First-principles data

compound	symmetry	case	theory	ionization potential [eV]
Br3Ir	C2/m, No. 12	two-dimensional structure, 1L	LDA	5.9
ordered CdSe0.5Te0.5	P3m1, No. 156	(11-20) surface, 8.9 Å thin film	HSE06@PBE	6.0
monoclinic O2Zr	P21/c, No. 14	(001) surface, 10.3 Å thin film	PBE	7.0
O3PbS	P21/m, No. 11	(010) surface, 10.8 Å thin film	PBE	6.2